First-principles data

## LaBiOTe2 in P4/nmm, no. 129
r²SCAN+rVV10 results
gap slope with pressure: -41.2 meV/GPa
calculated gap slope with log volume: 2.11 eV
calculated least direct gap slope with log volume: 1.57 eV
hydrostatic bulk modulus: 51.3 GPa

## CuAsF6 in C2/m
r2SCAN results
gap slope with pressure: 12.8 meV/GPa
calculated gap slope with log volume: -0.28 eV
calculated least direct gap slope with log volume: -0.35 eV
hydrostatic bulk modulus: 21.5 GPa

## BaCo2S3 in Cmcm
r2SCAN results
gap slope with pressure: -97.9 meV/GPa
calculated gap slope with log volume: 3.35 eV
calculated least direct gap slope with log volume: 3.95 eV
log moment slope with log volume: 0.49
hydrostatic bulk modulus: 34.2 GPa

## Ag4SiSe4 in Cm, no. 8
r2SCAN results
gap slope with pressure: 14.3 meV/GPa
calculated gap slope with log volume: -0.63 eV
hydrostatic bulk modulus: 43.9 GPa

## InAlSeS2 in Cmc2_1, no. 36
r²SCAN+rVV10 results
gap slope with pressure: 1.7 meV/GPa
calculated gap slope with log volume: -0.05 eV
calculated least direct gap slope with log volume: 0.33 eV
hydrostatic bulk modulus: 31.9 GPa

## Tl4PbTe3 in I4/mcm
r²SCAN+rVV10 results
gap slope with pressure: -64.1 meV/GPa
calculated gap slope with log volume: 2.12 eV
calculated least direct gap slope with log volume: 2.12 eV
hydrostatic bulk modulus: 33.0 GPa

## SrBiCuS3 in Pnma, no. 62
r2SCAN results
gap slope with pressure: -23.2 meV/GPa
calculated gap slope with log volume: 1.18 eV
calculated least direct gap slope with log volume: 1.18 eV
hydrostatic bulk modulus: 50.8 GPa

## FeScIrO6 in P-31c
r²SCAN+U results
gap slope with pressure: -8.3 meV/GPa
calculated gap slope with log volume: 1.45 eV
calculated least direct gap slope with log volume: 1.27 eV
log moment slope with log volume: 0.28
hydrostatic bulk modulus: 176 GPa